DFT results

amorphous In-Ga-O with In:Ga = 1:5, O atom (bonded to 2 Ga; 3.60 Å from the defect) at an O vacancy (charge 0; the missing O was bonded to 1 In and 2 Ga; nearest metals In at 1.4 Å, Ga at 1.5 Å, Ga at 2.5 Å, In at 3.4 Å and Ga at 3.6 Å); r2SCAN (remark: not checked against measurements; a learned potential made the glass; with the core hole its sign may differ); ΔE$_{B}$(O 1s, initial state) with respect to the pristine-film O average -0.01 eV; O 1s binding energy shift without final-state effects, relative to the same atom in the absence of the defect -0.20 eV
gaseous AlMe2(AsH3)⁻, singlet, in loosely held pieces, anion of: (arsine)dimethylaluminium; PBE0-D3(BJ)//ωB97X-D3(BJ) (remark: another form is lower in this method); singlet-to-triplet electronic energy change 0.19 eV
the reaction Si2H6* + Cl* → SiH3SiH2* + HCl* on Co/Si-terminated CoSi(100) precovered with 8.5 Cl per nm², 1.17 nm² cell; harmonic transition-state theory on rev-vdW-DF2 (remark: this method missed its lab check on clean surfaces' barriers; the surface itself rearranges; it may split as it lands; the layer rearranges into a higher form than its reference, and a lower one may exist); lg(k$_{f}$/s⁻¹) at 200 °C, site-normalised, unit coverages -5.3; lg(k$_{f}$/s⁻¹) at 300 °C, site-normalised, unit coverages -2.5; lg(k$_{f}$/s⁻¹) at 400 °C, site-normalised, unit coverages -0.5
short-circuited RuO$_{2}$(110)/P4mm-BaTiO$_{3}$(001)/RuO$_{2}$(110) heterostructure with O-terminated RuO$_{2}$ at both interfaces, 11 cation planes thick, ending in BaO, rutile RuO2 strained to fit the film, single domain, polarity named as it started; r²SCAN+rVV10 (remark: not checked against measurements); average out-of-plane polar off-centering of cations relative to anions in the bulk 0.14 Å
one adsorbed C atom on an Ag(110) substrate; r²SCAN+rVV10 (remark: not checked against measurements; the adatom is metastable, as it's lower once it enters or rearranges the surface); adsorption energy relative to the free atom (negative = bound) -3.650 eV
product-side complex on the gas-phase ligand-exchange pathway from SiHCl$_{2}$CH$_{3}$ + Al(CH$_{3}$)$_{3}$ to SiHCl(CH$_{3}$)$_{2}$ + Al(CH$_{3}$)$_{2}$Cl, S = 0; ωB97X-D3(BJ); Al-Cl bond distance (bond that forms during the reaction) 2.15 Å; Al–Cl Mayer BO (bond made in the reaction) 1.00
silylation channel of the gas-phase CrO$_{2}$Cl$_{2}$ + SiHCl$_{3}$ reaction leading to CrO$_{2}$(SiCl$_{3}$)Cl + HCl; ωB97X-D3(BJ) (remark: a species has a lower, rearranged form); Δ$_{r}$S(298 K, 1 bar) -7.3 J/(mol K); zero-point energy correction to the reaction enthalpy -7.8 kJ/mol
SiCl$_{4}$ adsorbed on Cl-precovered (9.0 nm⁻²) Si-terminated CoSi$_{2}$(111), cell cross-section 1.12 nm^2; RPBE//rev-vdW-DF2 (remark: the same calculation in rev-vdW-DF2 missed its lab check on clean surfaces; the surface itself rearranges; may include a further rebuilding of the surface); adsorption energy (negative values indicate binding) 0.19 eV; weakening of adsorption relative to the clean surface (positive if weaker) -0.03 eV
SiH(NMe2)3 adsorbed on W(110), with half a layer of O in threefold hollows (2×1), coverage 0.88 per nm², reacted: split into SiC6H18N3 (on O) and H (on W), 1 Si-H bond opened; vdW-DF2 (remark: not checked against measurements; other products may be lower); reactive chemisorption energy, gas-phase reference (negative = exothermic) -1.10 eV
amorphous InGaZnO_x (In/Ga/Zn molar ratio 5/1/3), O atom (neighbours Zn at 1.98 Å (which has 5 O), In at 2.13 Å (6 O), In at 2.20 Å (4 O), In at 2.23 Å (6 O); 3.9 Å from the defect) at an O vacancy holding one H (charge -1; as H on metal; the missing O was bonded to 4 In; nearest metals In at 1.8 Å, In at 1.9 Å, In at 2.1 Å, In at 2.8 Å and Ga at 3.7 Å); HSE06 on r²SCAN geometries (remark: such values missed their lab check; a learned potential made the glass; it may ionize in a larger cell; metals trap two of the electrons, and in HSE06 such forms are almost never as stable as charge +1; the sign means little, as η is near 1); electric quadrupole coupling constant C_Q of the O-17 nucleus 3.19 MHz; EFG asymmetry parameter η 0.91
TS of Ti-O bond scission in Ti(OH)F$_{2}$-OTi(OH)$_{3}$ (TiO$_{2}$ cluster model) via acid hydrolysis by H$_{3}$O⁺ in aqueous solution, 3 further explicit waters, etchant at 1 mol/L, hydrolysis; at this point: Ti-O breaks; B3LYP-D4/C-PCM; length of the Ti–O bond to the leaving group 3.191 Å; imaginary frequency magnitude 141 cm^-1
the gas-phase dissociation CrO2(OH)(OiPr) → CrO(OH)(OiPr) + O; B2GP-PLYP-D3(BJ)//ωB97X-D3(BJ) (remark: not checked against measurements; the double hybrid and the other functionals disagree; spin-contaminated); dissociation energy at 0 K 6.18 eV
amorphous Si2N2O with 1.7 NH2, 3.4 OH and 3.4 NH per nm², etch step (*NH)(*O)SiF2 + HF(g) → (*O)SiF3···*NH2 (HF adding across the Si-N back bond; once the site has reacted with 1 HF), at the Si that starts bonded to F at 1.58, F at 1.60, O at 1.62 and N at 1.68 Å, 1.18 nm² cell; transition-state theory on r²SCAN+rVV10 (remark: this method missed its lab check on barriers; a higher saddle may lie on the way; its edge-sharing tetrahedra may be unusually reactive; one patch of a glass that a learned potential made; one site of one small amorphous model; the surface is metastable, as it has a lower form); log10 of the rate constant in s⁻¹ for reaction from the adsorbed state at 25 °C -11.4; log10 of the rate constant in s⁻¹ for reaction from the adsorbed state at 250 °C -1.3; log10 of the rate constant in s⁻¹ for reaction from the adsorbed state at 600 °C 4.1
vacuum-separated Hf$_{0.5}$Zr$_{0.5}$O$_{2}$ (001) slab containing 6 cation planes and constructed from the antipolar orthorhombic structure (space group Pbca), indexed on a 10.0 × 5.2 × 5.1 Å cell, Hf and Zr in alternate planes, bare, doped with 1 Ge for Hf per 53 Å² cell, dopants in the middle layers; r²SCAN on r²SCAN+rVV10 geometries (remark: not checked against measurements); E$_{sol}$ (from rutile GeO$_{2}$, releasing m-HfO$_{2}$) 1.056 eV per Ge; absolute change in vacuum-level offset upon doping 0.11 eV
a-GeS$_{2}$, reaction S-S + H2O → S-OH + H-S of one molecule with one S-S bond, at a single 2.06 Å bond chosen to give a low transition state, with the attacked S bonded to 1 S and 1 Ge and the departing S bonded to 1 S and 1 Ge at 100° to the bond; r²SCAN+rVV10 (remark: this method missed its lab check on reaction energies; a learned potential made the glass); energy of reaction from the separated gas molecule and glass, negative when energetically favored 0.86 eV
isolated H adatom on the clean, W-terminated WC(0001) surface; r²SCAN+rVV10; nearest-neighbor W distance at the saddle point of the minimum-barrier hop 1.89 Å; Δz from the clean surface's topmost atom, at the saddle point of the hop with the lowest activation energy 1.20 Å; Bader charge at the saddle point for the most favorable hop -0.49 e; absolute Hirshfeld spin moment of the adatom at the saddle point of the easiest hop 0.00 Bohr magnetons